Simulation summary

formula & space group & system & functional & remark & electronic density of states near the Fermi level (within about 0.4 eV) [states/eV per atom] \\
\hline
W2MoCrC4 (tungsten molybdenum chromium carbide) & P-62m & - & vdW-DF2 & - & 0.359 \\
Ti5V3C4 (titanium vanadium carbide) & Cm & neutral Vac_V defect (site 2 of 3), periodic cell with 36 atoms & DFT-r2SCAN & - & 0.722 \\
ScHf5N5 (scandium hafnium nitride) & P-1 & P_N defect (site 2 of 3), 1/15 substitution & HSE12s & - & 0.273 \\
In3Te4 & R-3m & Al substituting for In (site 1 of 2), 1 in 12 & HSE06+D3(BJ) & doubtful & 0.198 \\